Simulation summary

BaBe4O5 in Cmm2 | r²SCAN | calculated density 3.73 g cm⁻³ | E_hull (compound itself excluded from the hull) 78 meV per atom | crystal binding energy relative to isolated atoms 6.02 eV atom⁻¹
NaZrSb in P4/nmm | r²SCAN | calculated density 4.73 g cm⁻³ | E_hull (compound itself excluded from the hull) 161 meV per atom | crystal binding energy relative to isolated atoms 3.65 eV atom⁻¹ | DOS at the Fermi level 0.67 per eV per atom